DFT results

formula, space group, case, functional, calculated band gap [eV], experimental value
In4N3As, "Pm, monoclinic", -, HSE06 hybrid DFT, 0.00, -
Li2MgGeTe4, "I-4, tetragonal", +2% biaxial (001) strain at constant perpendicular cell length, HSE06 hybrid DFT, 1.94, -
YSc2GaC, "P4/mmm, tetragonal", -, HSE06 hybrid DFT, 0.00, -
BaSrMg2, P4/mmm, -, HSEsol, 0.00, -
Cs4RbCuO2Te, P4/mmm, +2.25% shear strain between [110] and [001], GW (G₀W₀@r2SCAN), 1.71, -
Li2O (dilithium oxide), "P42/mnm, tetragonal", -, HSEsol, 5.06, Li2O (Fm-3m): band gap = 8.0 eV (single crystal)
ordered HfS2Br1.5Cl0.5, "P1, triclinic", -, DD-r2SCANH, 3.30, -
Mo2TiSi3, "Amm2, orthorhombic", "+1.5% strain along [010], no Poisson relaxation", r2SCAN meta-GGA, 0.00, -